Simulation summary

We ran SCAN on 3C-silicon carbide in No. 216 (remark: doubtful: it includes the strain energy of another functional's geometry) and found that its energy relative to the P3m1 phase is 1.09 meV atom⁻¹.